DFT results

Within r²SCAN, Ag2CsCl3 (Cmcm) is found to have a mean electron effective mass of 0.48 m_e.

InGa2AlS6 (R3) was studied in revPBE+D3(BJ), where its mean electron effective mass equals 0.12 m_e.